Calculated properties

* amorphous Al2O3 with 7.2 F per nm², surface Al atom (bonded to F and 2 O, and to C of the adsorbate; 1.0 Å below the adsorbate-free surface's top heavy atom) beside intact adsorbed MgCp2, coverage 0.90 per nm²: HSE06 ΔSCF on r2SCAN+rVV10 geometries (remark: its lab check passed, but had no case like this; one small patch, and a learned potential made the glass; the surface is metastable, as it has a lower form; partly dissociated, with a bond stretched by over 18%; a bond of the surface opens) core-level Al 2p3/2 binding-energy shift (relative to the substrate's own line) -0.21 eV